Simulation summary

compound & symmetry & system & method & remark & energy of substitution [eV] \\
\hline
TiNbW₄N₆ & Pmm2 & nitrogen-site carbon (site 1 of 4), 1 of 12 replaced & DFT-r2SCAN & - & 0.34 \\
CaNb₆Sn₆ & P6/mmm & tin-site indium (site 1 of 3), 1 of 12 replaced & DFT-HSE06 & - & 0.73 \\
SrPdSi₃ & I4mm & silicon-site tin (5-fold site), 1 of 27 replaced & DFT-r2SCAN & - & 0.24 \\
NbSe₂ & P6₃/mmc & niobium-site yttrium (site 2 of 2), 1 of 12 replaced & HSE06+D3(BJ) & doubtful: it includes the strain energy of another functional's geometry & -0.42 \\